At the r2SCAN level, Tb5O4(SeO3)2Cl3 (C2/m) shows a bulk modulus B_0 of 65 GPa.
According to r2SCAN, Ba3O2(PO4) (Cm) has a maximum local spin magnetic moment μ_spin within a sphere of 0.48 μ_B and an energy of the most stable non-altermagnetic spin configuration with respect to the most stable altermagnetic one of -2.0 meV per magnetic atom.